SrCaCu₄Al₆ in No. 191 / PBEsol+D3(BJ) (remark: doubtful: it includes the strain energy of another functional's geometry) / ΔE_f: -0.3 eV atom⁻¹
Pd4Se2Te3S3 in P1 / MS-PBEl (remark: doubtful: it includes the strain energy of another functional's geometry) / ΔE_f: -0.2 eV atom⁻¹
monoclinic aluminum niobate / DFT-r2SCAN / ΔE_f: -3.2 eV atom⁻¹
BaSe3 in Cmcm / PET-OMat-S (machine-learned potential) / ΔE_f: -1.0 eV atom⁻¹
Pt₆Cu₅Al in No. 65 / DFT (LDA) (remark: doubtful: it includes the strain energy of another functional's geometry) / ΔE_f: -0.3 eV atom⁻¹
MgGa₂Te₄ in No. 166, 2D form, 1 layer / PET-OMAD-S (machine-learned potential) (remark: doubtful: it includes the strain energy of another functional's geometry) / ΔE_f: -0.4 eV atom⁻¹
PtPd5 in C2/m / MACE-MPA-0 (machine-learned potential) / ΔE_f: 0.0 eV atom⁻¹
Mg8Rh2Au in C2/m / DFT-HSE06 (remark: doubtful: it includes the strain energy of another functional's geometry) / ΔE_f: -0.4 eV atom⁻¹
Ba₃In₂Bi₂Sb₂ in No. 8 / DFT-r2SCAN / ΔE_f: -0.9 eV atom⁻¹
Cr4Fe in C2/m / TM (remark: doubtful: it includes the strain energy of another functional's geometry) / ΔE_f: 0.1 eV atom⁻¹
Ag₅Al in No. 65 / r2SCAN+D4 / ΔE_f: 0.0 eV atom⁻¹
BaSrRh₆Zn₄ in No. 191 / r2SCAN+SOC / ΔE_f: -0.4 eV atom⁻¹
Ag₂Zn₂TeO₆ in No. 12 / DFT-r2SCAN / ΔE_f: -1.1 eV atom⁻¹
gallium tantalate in No. 60 / DFT-PBEsol / ΔE_f: -2.5 eV atom⁻¹
Nb₂MoSe₆ in No. 12 / r2SCAN+D3(BJ) / ΔE_f: -0.8 eV atom⁻¹
Pb5Se2Te3 in I4/mmm / revTPSS (remark: doubtful: it includes the strain energy of another functional's geometry) / ΔE_f: -0.4 eV atom⁻¹
Mg₂Hg₈S₂Te₇Se in No. 6 / DFT-PBEsol / ΔE_f: -0.3 eV atom⁻¹
VWGeSi3 in P4mm / rMS-RPBEl (remark: doubtful: it includes the strain energy of another functional's geometry) / ΔE_f: -0.3 eV atom⁻¹
La₄P₄SeS₃ in No. 31 / PET-OMAD-S+D3(BJ) (machine-learned potential) / ΔE_f: -1.6 eV atom⁻¹
Nb₃Ni in No. 223 / DFT-HSE06 / ΔE_f: 0.0 eV atom⁻¹
Ca6TiO8 in Fm-3m / DFT-HSE06 / ΔE_f: -3.1 eV atom⁻¹
CsRb₃TeSSe₄ in No. 8 / DFT-PBEsol / ΔE_f: -0.8 eV atom⁻¹
InAl₂AsSb₂ in No. 44 / r2SCAN+rVV10 (remark: doubtful: it includes the strain energy of another functional's geometry) / ΔE_f: -0.3 eV atom⁻¹
KHSe₃ in No. 2 / DFT-r2SCAN / ΔE_f: -0.5 eV atom⁻¹